Calculated properties

[r2SCAN+rVV10] initially bare tetragonal SrTiO3(001), SrO-ended, after adsorbing 9.9 HCl per nm², 1.21 nm² cell (remark: a rebuilt layer, which a real surface needn't reach): pre-modification mean Bader charge, lifted surface Sr bonded to 5 added Cl = 1.61 e, final mean Bader charge on lifted surface Sr with 5 bonds to added Cl = 1.63 e